Computed values

Cs2WF5 (P4/mmm) | PET-OMat-S (machine-learned potential) | G_H: 9.57 GPa | aggregate Young's modulus Y (VRH): 24.66 GPa | elastic tensor component C11: 26.79 GPa | elastic tensor component C12: 6.19 GPa | elastic tensor component C13: 8.66 GPa | elastic tensor component C33: 105.9 GPa
Li3PO4 (I-42m) | SevenNet-0 (machine-learned potential) | G_H: 38.12 GPa | aggregate Young's modulus Y (VRH): 96.32 GPa | elastic tensor component C11: 107.7 GPa | elastic tensor component C12: 41.88 GPa | elastic tensor component C13: 53.74 GPa | elastic tensor component C33: 96.79 GPa
C5N4 (R3c) | PET-MAD-S 1.6+D3(BJ) (machine-learned potential) | G_H: 8.00 GPa | aggregate Young's modulus Y (VRH): 17.17 GPa | elastic tensor component C11: 16.50 GPa | elastic tensor component C12: -0.10 GPa | elastic tensor component C13: 1.13 GPa | elastic tensor component C33: 24.49 GPa
HgS (mercuric sulfide) (R3m), on the lattice of CdS | PBEsol | G_H: 14.16 GPa | aggregate Young's modulus Y (VRH): 39.72 GPa | elastic tensor component C11: 89.21 GPa | elastic tensor component C12: 61.91 GPa | elastic tensor component C13: 53.32 GPa | elastic tensor component C33: 98.53 GPa
Pd12In3Sn (P4/mmm) | SevenNet-l3i5 (machine-learned potential) | G_H: 43.94 GPa | aggregate Young's modulus Y (VRH): 119.7 GPa | elastic tensor component C11: 181.5 GPa | elastic tensor component C12: 126.3 GPa | elastic tensor component C13: 127.3 GPa | elastic tensor component C33: 182.8 GPa
Pb3Mg2S4Se (R3m) | MACE-MPA-0+D3(BJ) (machine-learned potential) | G_H: 29.05 GPa | aggregate Young's modulus Y (VRH): 75.14 GPa | elastic tensor component C11: 89.28 GPa | elastic tensor component C12: 38.80 GPa | elastic tensor component C13: 47.78 GPa | elastic tensor component C33: 101.5 GPa
Cs2PtBi2 (Cmcm), on the lattice of Cs2PtSb2 | MACE-MPA-0 (machine-learned potential) | G_H: 8.23 GPa | aggregate Young's modulus Y (VRH): 21.90 GPa | isotropic Poisson ratio (VRH): 0.330 | speed of sound (longitudinal, polycrystalline): 2.136 km/s | isotropic aggregate V_S: 1.076 km/s | Debye temperature derived from elastic moduli: 104.2 K
TlGaF6 (R-3) | r2SCAN | G_H: 24.69 GPa | aggregate Young's modulus Y (VRH): 59.79 GPa | elastic tensor component C11: 59.20 GPa | elastic tensor component C12: 3.41 GPa | elastic tensor component C13: 32.34 GPa